{"compound": "a-InGaZnO (In:Ga:Zn = 1:3:2)", "system": "Ga atom (with a share of the trapped electrons; neighbours O at 1.87, 1.91 and 1.97 Å; nearest metal Ga at 2.54 Å; 3.46 Å from the defect) at interstitial H (charge -1; as a hydroxyl; nearest metals Ga at 2.4 Å, In at 2.7 Å, In at 2.8 Å, Ga at 3.1 Å and Zn at 3.4 Å)", "method": "HSE06 ΔSCF on r2SCAN geometries", "remark": "not checked against measurements; a learned potential made the glass; metals trap two of the electrons, and in HSE06 such forms are almost never as stable as charge +1; without the cell's charged background, about 0.2 eV higher per unit of positive charge", "core-electron binding energy shift ΔCEBE of Ga 2p from the Ga mean in the defect-free film [eV]": -0.18}
{"compound": "the reaction Ir(hfac)* → Ir* + hfac* on Ir(211)", "system": "hfac: hexafluoroacetylacetonate", "method": "rev-vdW-DF2", "remark": "this method missed its lab check; the barrier may be too low, as DFT didn't follow the whole path", "Ea from the adsorbed reactant [eV]": 0.72}